DFT results

r²SCAN+SOC predicts that a neutral Au-on-Al antisite (5-fold site) in BaAuAl6 (P4/mmm) (32-atom cell) has a density of states N(E) averaged over approximately EF ± 0.4 eV of 0.254 states/eV per atom.

mBEEF predicts that YHfP2 (R-3m, rhombohedral) has a density of states N(E) averaged over approximately EF ± 0.2 eV of 0.344 states/eV per atom and a Fermi-surface average of vF of 6.942 10⁵ m/s.